Calculated properties

We ran GGA-PBEsol on the (11-20) surface plane of rhombohedral TlBiSeTe in R3m, No. 160 (4.4 Å thin film) and found that its surface energy σ is 0.28 J/m².
When the (001) surface plane of TiN (10.6 Å thin film) is calculated with GGA-PBEsol (remark: doubtful: it includes the strain energy of another functional's geometry), the surface energy σ is 1.51 J/m².
When the (11-20) surface of InAl4Sb5 in R3m (6.7 Å film) is calculated with revPBE (remark: doubtful: it includes the strain energy of another functional's geometry), the surface energy σ is 0.47 J/m².
When the (100) surface of NbReGe4 in C2/m (4.1 Å film) is calculated with MACE-MPA-0 (machine-learned potential), the surface energy σ is 1.11 J/m².
When the (100) surface of CuTiGe in Cmcm (3.8 Å film) is calculated with GGA-PBE, the surface energy σ is 1.48 J/m².
We ran DFT-LDA on the (001) surface plane of C54-TiSi2 (8.6 Å thin film) (remark: doubtful: it includes the strain energy of another functional's geometry) and found that its surface energy σ is 2.26 J/m².
We ran GGA-PBEsol on the (010) surface plane of monoclinic ordered ZrSi0.5Ge0.5 in P21/m, No. 11 (7.7 Å thin film) (remark: doubtful: it includes the strain energy of another functional's geometry) and found that its surface energy σ is 1.87 J/m².
When the (110) surface of VCo2Sn in Fm-3m (4.2 Å film) is calculated with r²SCAN (remark: doubtful: it includes the strain energy of another functional's geometry), the surface energy σ is 1.62 J/m².
We ran DFT-LDA on the (100) surface plane of tetragonal SrPd2P2 in I4/mmm, No. 139 (8.4 Å thin film) (remark: doubtful: it includes the strain energy of another functional's geometry) and found that its surface energy σ is 1.10 J/m².
When the (010) surface plane of monoclinic AlGa2B3N6 in Cm, No. 8 (12.9 Å thin film) is calculated with SCAN (remark: doubtful: it includes the strain energy of another functional's geometry), the surface energy σ is 0.33 J/m².
When the (10-10) surface of SiC in P63/mmc (7.5 Å film) is calculated with PBE+D3(BJ) (remark: doubtful: it includes the strain energy of another functional's geometry), the surface energy σ is 3.62 J/m². As measured, SiC (phase not stated) has a mean surface energy of 2.8 J/m² (ceramic).
We ran r²SCAN on the (100) surface of LaRu2As2 in I4/mmm (8.4 Å film) and found that its surface energy σ is 1.42 J/m².
When the (110) surface plane of tetragonal Zr2CN in P4/mmm, No. 123 (4.6 Å thin film) is calculated with r²SCAN (remark: doubtful: it includes the strain energy of another functional's geometry), the surface energy σ is 1.71 J/m².
We ran GGA-PBE on the (100) surface plane of tetragonal ordered Hf0.5Ti0.5N in P4/nmm, No. 129 (6.3 Å thin film) and found that its surface energy σ is 2.62 J/m².
When the (111) surface plane of L12 PdCu3 (8.6 Å thin film) is calculated with PET-OMat-S (machine-learned potential), the surface energy σ is 1.38 J/m².
We ran DFT-LDA on the (110) surface of ZnTe in F-43m (10.9 Å film) and found that its surface energy σ is 0.48 J/m². Experimentally, it has a surface energy of 0.56 J/m² ((110) face, fracture energy, fracture experiments).
We ran r2SCAN+SOC on the (010) surface of TiTaSi4 in Amm2 (3.5 Å film) (remark: doubtful: it includes the strain energy of another functional's geometry) and found that its surface energy σ is 2.10 J/m².
We ran GGA-PBE on the (110) surface plane of chalcopyrite AgAlSe2 (8.5 Å thin film) and found that its surface energy σ is 0.31 J/m².
When the (110) surface plane of tetragonal ordered Mg0.6Zn0.4O in I4/mmm, No. 139 (6.4 Å thin film) is calculated with MACE-MPA-0+D3(BJ) (machine-learned potential), the surface energy σ is 1.17 J/m².
When the (10-10) surface of WN in P63/mmc (4.9 Å film) is calculated with PET-OMat-S (machine-learned potential), the surface energy σ is 0.80 J/m².
When the (11-20) surface of CuTaO3 in R-3c (5.2 Å film) is calculated with RPBE (remark: doubtful: it includes the strain energy of another functional's geometry), the surface energy σ is 0.56 J/m².
When the (111) surface plane of cubic PbF2 (10.4 Å thin film) is calculated with SevenNet-0 (machine-learned potential), the surface energy σ is 0.22 J/m².
When the (100) surface plane of tetragonal Sr2Bi in I4/mmm, No. 139 (7.5 Å thin film) is calculated with PBE+D3 (remark: doubtful: it includes the strain energy of another functional's geometry), the surface energy σ is 0.60 J/m².
We ran r2SCAN+rVV10 on the (111) surface of L12 MnPt3 in Pm-3m (8.9 Å film) (remark: doubtful: it includes the strain energy of another functional's geometry) and found that its surface energy σ is 2.15 J/m².
When the (110) surface plane of rock salt SrS (12.7 Å thin film) is calculated with r²SCAN, the surface energy σ is 0.92 J/m².
When the (100) surface plane of monoclinic ordered Sc0.8In0.2N in C2/m, No. 12 (13.8 Å thin film) is calculated with GGA-PBE (remark: doubtful: it includes the strain energy of another functional's geometry), the surface energy σ is 3.28 J/m².
When the (001) surface plane of erlichmanite (OsS2) (11.2 Å thin film) is calculated with GGA-PBEsol, the surface energy σ is 1.63 J/m².
When the (001) surface plane of low cristobalite (SiO2) (5.3 Å thin film) is calculated with r2SCAN+D4 (remark: doubtful: it includes the strain energy of another functional's geometry), the surface energy σ is 2.26 J/m². Experimentally, SiO2 (amorphous) has a mean surface energy of 0.259 J/m² (296 K, heat of solution).
We ran GGA-PBEsol on the (0001) surface plane of hexagonal YGa3 in P63/mmc, No. 194 (4.5 Å thin film) and found that its surface energy σ is 1.04 J/m².
When the (10-11) surface plane of alpha-MoB2 in P6/mmm, No. 191 (4.1 Å thin film) is calculated with GGA-PBEsol, the surface energy σ is 1.75 J/m².
When the (001) surface of rock-salt InN in Fm-3m (4.7 Å film) is calculated with RPBE, the surface energy σ is 0.68 J/m².
We ran r²SCAN on the (11-20) surface plane of LiNbO3-type LiTaO3 (5.2 Å thin film) (remark: doubtful: it includes the strain energy of another functional's geometry) and found that its surface energy σ is 1.21 J/m².